DFT-PBEsol gives the band of the O-H stretch of weakly hydrogen-bonded OH bonded to Si (the lower in wavenumber of 2 such; 4 modes per cell) at the reacting site before the step O-H* + MoOCl4 → O-MoOCl3* + HCl on α-cristobalite SiO2(101) with 4.9 single silanols per nm² (1.6 nm² cell) (remark: not checked against measurements) a surface-normal component of the infrared intensity per cell of 57 km/mol.
r²SCAN+rVV10 predicts that the band of the wag of CH2 bonded to C and N (mixed with the umbrella of CH3 bonded to C; one mode per cell) at the reacting site after the step Si-H* + Hf(NEtMe)4 → Si-NEtMe* + HfH(NEtMe)3 on Si(100)-(2×1)-H phase with all dimers doubly occupied as H–Si–Si–H (computational cell 1.2 nm² in area) (remark: not checked against measurements; the product may have lower forms) has a surface-normal component of the infrared intensity per cell of 1.7 km/mol.
rev-vdW-DF2 predicts that the band of the skeletal bend at OH bonded to Ga and In (mixed with the skeletal bend at C bonded to three C and N; In-O stretch of OH bonded to Ga and In; one mode per cell) at the reacting site before the step O-H* + O-SiH2(NHtBu)* → (O)2SiH2* + tBuNH2 (earlier: SiH2(NHtBu)2 binds at O-H and loses NHtBu as tBuNH2) on a-InGaZnO4 terminated by OH at an areal density of 6.9 nm⁻² (computational cell 1.2 nm² in area) (remark: not checked against measurements; one small patch, and a learned potential made the glass; less sure, as it couples to atoms that were held) has a surface-normal component of the infrared intensity per cell of 0.0 km/mol.
DFT-PBEsol gives the band of the rock of NH2 bonded to Hf (one mode per cell) at the reacting site after the step N-HfCl(NH2)2* + NH3 → N-Hf(NH2)3* + HCl (earlier: HfCl4 binds at N-H and loses Cl as HCl, then NH3 replaces the grafted group's Cl with NH2, releasing HCl (twice)) on β-Si3N4(0001) with NH2 and NH coverages of 6.0 and 6.0 nm⁻² (computational cell 1.5 nm² in area) (remark: not checked against measurements; the product may have lower forms; less sure, as it couples to atoms that were held) a surface-normal component of the infrared intensity per cell of 16 km/mol.
rev-vdW-DF2 gives the band of the bend of OH bonded to two Hf (the 3rd highest in wavenumber of 4 such; 4 modes per cell) at the reacting site after the step O-H* + HfCl4 → O-HfCl3* + HCl on hydroxylated monoclinic HfO2(001), with 7.6 bridging OH per nm² (1.1 nm² cell) (remark: not checked against measurements; the product may have lower forms) a surface-normal component of the infrared intensity per cell of 21 km/mol.
DFT-PBEsol predicts that the band of the O-H stretch of weakly hydrogen-bonded OH bonded to two Al (the lower in wavenumber of 2 such; one mode per cell) at the reacting site before the step O-H* + O-SiMe2(NMe2)* → (O)2SiMe2* + HNMe2 (earlier: SiMe2(NMe2)2 binds at O-H and loses NMe2 as HNMe2) on hydroxylated α-Al2O3(0001) with a bridging OH density of 15.3 nm⁻² (computational cell 1.4 nm² in area) (remark: not checked against measurements; rough, from few k-points) has an in-plane IR intensity per cell (x + y) of 33 km/mol.